compound & space group & system & theory & result \\
\hline
HfSnCl6 & R-3 & - & r2SCAN+rVV10 & net moment 0.00 μB per atom \\
Bi₃CaO₆ & R3̄ & (112̄0) face & r2SCAN & surface energy 0.23 J/m² \\
Lu₄GeAs₃ & Pm3̄m & - & r2SCAN & spin polarisation of the current, negative for the minority spin 0.00 %; lowest plasma frequency of any direction 3.53 eV; highest plasma frequency of any direction 3.53 eV; resistivity times mean free path 26.8 10⁻¹⁶ Ω m²; resistivity times mean free path, along the best axis 26.8 10⁻¹⁶ Ω m²; resistivity times mean free path, along the worst axis 26.8 10⁻¹⁶ Ω m² \\
AcKS₂ & P6₃/mmc & - & r2SCAN+rVV10 & energy of formation -2.18 eV per atom \\